Q: What does r²SCAN give for a dilute Re solute in YZr4N6 in Cmcm?
A: The heat of solution of Re is 1.46 eV, the heat of solution of Re at saturation is 1.46 eV and the change of volume by one atom of Re is -6.7 Å³.

Q: What does r²SCAN give for an isolated Re impurity in CoNiSi4 in R-3m?
A: The heat of solution of Re is 0.88 eV, the heat of solution of Re at saturation is 1.73 eV and the change of volume by one atom of Re is 11.5 Å³.